Crystal & Symmetry & Case & Theory & Result \\
\hline
Ni7Cu3 & C2/m & - & EAM (force field) & bulk modulus K 165 GPa \\
rhombohedral Al$_{7}$La$_{6}$ & R$\bar{3}$m, no. 166 & (10$\bar{1}$1) slab, 9.9 Å film & r²SCAN & surface energy 1.03 J/m² \\
trigonal Nb$_{2}$ZrSnS$_{8}$ & P3m1, no. 156 & Pb substitutional on Sn, 1 in 4 & r2SCAN+D3(BJ) & a-axis lattice constant 3.534 angstrom; unit-cell edge length c 23.49 angstrom; doped-site bond distance d$_{avg}$, averaged over the 6 nearest neighbours 2.612 angstrom; relative change in volume per atom 0.515 % \\
Sr2ZnNAs & P21/m & (010) surface, 4.0 Å film & HSE & calculated energy gap 1.45 eV \\
B1 zinc monoxide & - & P substitutional on O, 1 in 27 & r2SCAN+D4 & total spin magnetic moment of the cell 1 Bohr magnetons; largest atomic spin magnetic moment 0.255 Bohr magnetons \\
monoclinic Cr$_{5}$NaSe$_{8}$ & C2/m, no. 12 & neutral Se self-interstitial, 28-atom cell & HSE & calculated largest eigenvalue gap in the neighborhood of the Fermi level 0.503 eV; calculated gap between the highest occupied and lowest unoccupied levels 0.503 eV; total spin magnetic moment of the cell 30 Bohr magnetons; largest atomic spin magnetic moment 3.227 Bohr magnetons \\
orthorhombic HfLi$_{2}$Cs$_{2}$Se$_{4}$ & C222, no. 21 & - & HSE & calculated largest eigenvalue gap in the neighborhood of the Fermi level 3.484 eV; calculated gap between the highest occupied and lowest unoccupied levels 3.484 eV \\
tetragonal PtIr$_{3}$ & P4/mmm, no. 123 & Pd substitutional on Pt, 1 in 8 & r²SCAN & a-axis lattice constant 2.729 angstrom; unit-cell edge length c 7.764 angstrom; doped-site bond distance d$_{avg}$, averaged over the 12 nearest neighbours 2.767 angstrom; relative change in volume per atom -0.106 % \\
cubic ReRa$_{2}$AgS$_{6}$ & Fm$\bar{3}$m, no. 225 & - & r²SCAN & density of electronic states g(E) within roughly 0.4 eV on either side of the Fermi level 0.728 states/eV per atom \\
trigonal Pd$_{2}$Co$_{5}$Fe & P3m1, no. 156 & (11$\bar{2}$0) slab, 5.1 Å film & r²SCAN & calculated energy gap 0.00 eV \\
tetragonal Ga$_{4}$Ag$_{3}$PdSr$_{2}$ & P$\bar{4}$m2, no. 115 & - & GGA-PBEsol & volume 20.7 Å³ per atom \\
tetragonal Al$_{5}$NiPd$_{4}$ & P4/mmm, no. 123 & (110) slab, 4.2 Å film & GGA-PBEsol & surface energy 1.52 J/m² \\
KNa2ScBr6 & R3 & neutral Br vacancy (next to 1 Sc), 40-atom cell & r²SCAN & displacement d$_{max}$ of the most displaced host atom 0.768 angstrom \\
Cs3CrF6 & Fm-3m & - & GGA-PBEsol & volume 20.4 Å³ per atom \\
monoclinic Ag$_{3}$CaSrBaO$_{6}$ & Cm, no. 8 & - & HSE & density of electronic states g(E) within roughly 0.4 eV on either side of the Fermi level 0.125 states/eV per atom; VRH shear modulus G 31.76 GPa; Hill-averaged Young's modulus 85.26 GPa; Γ-point frequency of the computational cell's topmost phonon branch 545.2 1/cm; ν (Hill average) 0.342; longitudinal sound velocity v$_{l}$ (polycrystalline) 4.602 km/s \\
Ti4InBiN2 & P-6m2 & neutral N vacancy, 32-atom cell, from the pure elements & GGA-PBEsol & E$_{form}$ 4.58 eV \\